Calculated properties

formula, system, functional, remark, result
clean m-HfO2(001), "Cl atom (bonded to Hf) of intact adsorbed HfCl4, at a coverage of 0.95/nm²", r2SCAN ΔSCF on r2SCAN+rVV10 geometries, "not checked against measurements; the surface is metastable, as it has a lower form; partly dissociated, with a bond stretched by over 18%; a bond of the surface opens", "Cl 2p3/2 binding energy shift relative to Cl bonded to Hf in gas-phase HfCl4 -2.38 eV; Cl 2p3/2 CLS in the initial-state approximation, relative to Cl bonded to Hf in isolated HfCl4 molecules -1.31 eV; final-state contribution to the Cl 2p3/2 core-level shift relative to Cl bonded to Hf in gas-phase HfCl4 -1.07 eV"
bare AlN(10-10), "Cl atom (bonded to Cl, and to Al of the surface) of intact adsorbed Cl2, coverage 1.08 per nm²", PBEsol ΔSCF on r2SCAN+rVV10 geometries, "not checked against measurements; at best metastable, as a reacted form is lower; less sure, as electrons probably drifted into a level that the hole pulls down", Cl 2p3/2 core-level shift (CLS) from Cl bonded to Cl in the free Cl2 molecule -2.98 eV
0.25 ML O(hcp)/Ru(0001)-(2×2), "Cl atom (in Cl3Si; bonded to Si; Cl-Si 2.05 Å) of the adsorbed product of the step Si2Cl6 → SiCl3* + SiCl3* (SiCl3 = trichlorosilyl), at a coverage of 0.99/nm²", RPBE ΔSCF on r2SCAN+rVV10 geometries, not checked against measurements; the product may have lower forms, Cl 2p3/2 binding energy shift relative to Cl bonded to Si in gas-phase Si2Cl6 (work function of the adsorbate-free surface added) -1.95 eV
adsorbate-free Ta(110), "Cl atom (in Cl2Ti; bonded to Ti, and to 2 Ta of the surface; one of 2 alike) of the adsorbed product of the step TiCl3* → TiCl2* + Cl* (earlier: TiCl4 dissociates at its bond to Cl), at a coverage of 0.81/nm²", r2SCAN ΔSCF on r2SCAN+rVV10 geometries, not checked against measurements; may be in another magnetic state; the product may have lower forms, "Cl 2p3/2 binding energy shift relative to Cl bonded to Ti in gas-phase TiCl4 (work function of the adsorbate-free surface added) -1.44 eV; Cl 2p3/2 BE shift, initial-state part (adsorbate-free surface WF added, reference: Cl bonded to Ti in gas-phase TiCl4) 1.03 eV; Cl 2p3/2 BE shift due to final-state effects, referenced to Cl bound to Ti in TiCl4 vapor (WF of the adsorbate-free surface added to the BE) -2.47 eV"
"(111)-oriented CoSi2 with a bare surface ending in the atomic planes Si, Co, Si", "Cl atom (in Cl5W; bonded to W; Cl-W 2.37 Å) of reacted WCl6 (split into Cl5W (on Co and Si) and Cl (on Si)), at a coverage of 0.91/nm²", RPBE ΔSCF on r2SCAN+rVV10 geometries, "not checked against measurements; other products may be lower; a charge-transfer final state, so the main line may lie higher", Cl 2p3/2 binding energy shift relative to Cl bonded to W in gas-phase WCl6 (work function of the adsorbate-free surface added) -3.13 eV
bare a-Al2O3 surface, "Cl atom (bonded to Zr; 1.7 Å above the adsorbate-free surface's top heavy atom) of intact adsorbed ZrCl4, at a coverage of 0.90/nm²", PBEsol ΔSCF on r2SCAN+rVV10 geometries, "not checked against measurements; one small patch, and a learned potential made the glass; at best metastable, as a reacted form is lower", Cl 2p3/2 binding energy shift relative to Cl bonded to Zr in gas-phase ZrCl4 -1.31 eV
"Mo(110), with half a layer of O in threefold hollows (2×1)", "Cl atom (in Cl4Ta; bonded to Ta, and to 2 Mo of the surface) of reacted TaCl5 (split into Cl4Ta (on Mo and O) and Cl (on Mo)), coverage 0.89 per nm²", PBEsol ΔSCF on r2SCAN+rVV10 geometries, not checked against measurements; other products may be lower, "ΔE_B(Cl 2p3/2) + Φ(adsorbate-free surface), relative to the average over 5 Cl bonded to Ta in gaseous TaCl5 -1.78 eV"
hexagonal La2O3 with a bare (0001) surface, "Cl atom (bonded to Hf, and to 2 La of the surface) of intact adsorbed HfCl4, at a coverage of 0.83/nm²", r2SCAN ΔSCF on r2SCAN+rVV10 geometries, "not checked against measurements; a little less sure, as it converged slowly", Cl 2p3/2 binding energy shift relative to Cl bonded to Hf in gas-phase HfCl4 -2.75 eV; final-state contribution to the Cl 2p3/2 core-level shift relative to Cl bonded to Hf in gas-phase HfCl4 -1.22 eV
bare W(110), "Cl atom (bonded to 3 W of the surface; one of 3 alike) of reacted WOCl4 (split into ClOW (on W) and 3 × Cl (on W)), coverage 0.88 per nm²", RPBE ΔSCF on r2SCAN+rVV10 geometries, not checked against measurements; other products may be lower, Cl 2p3/2 binding energy shift relative to Cl bonded to W in gas-phase WOCl4 (work function of the adsorbate-free surface added) -1.63 eV
"clean diamond C(100)(2×1), symmetric-dimer reconstruction", "Cl atom (bonded to Hf; Cl-Hf 2.35 Å) of intact adsorbed HfCl4, at a coverage of 0.99/nm²", PBEsol ΔSCF on r2SCAN+rVV10 geometries, not checked against measurements; a lower magnetic state wasn't used, Cl 2p3/2 binding energy shift relative to Cl bonded to Hf in gas-phase HfCl4 -1.92 eV
β-Ga2O3 (010) surface without adsorbates, "Cl atom (bonded to 2 Ga of the surface) of reacted BCl3 (split into BCl2 (on Ga and O) and Cl (on Ga)), at a coverage of 0.73/nm²", r2SCAN ΔSCF on r2SCAN+rVV10 geometries, "not checked against measurements; the surface is metastable, as it has a lower form; other products may be lower", "Cl 2p3/2 binding energy shift relative to Cl bonded to B in gas-phase BCl3 -1.69 eV; Cl 2p3/2 CLS in the initial-state approximation, relative to Cl bonded to B in isolated BCl3 molecules 0.13 eV; final-state contribution to the Cl 2p3/2 core-level shift relative to Cl bonded to B in gas-phase BCl3 -1.82 eV"
(001)-oriented anatase TiO2 after surface hydroxylation (4.7 × 10¹⁴ terminal OH groups/cm²), "Cl atom (bonded to Zr) of intact adsorbed ZrCl4, at a coverage of 0.78/nm²", r2SCAN ΔSCF on r2SCAN+rVV10 geometries, not checked against measurements; the real surface's full reconstruction is left out, "Cl 2p3/2 binding energy shift relative to Cl bonded to Zr in gas-phase ZrCl4 -2.83 eV; Cl 2p3/2 CLS in the initial-state approximation, relative to Cl bonded to Zr in isolated ZrCl4 molecules -1.52 eV; final-state contribution to the Cl 2p3/2 core-level shift relative to Cl bonded to Zr in gas-phase ZrCl4 -1.31 eV"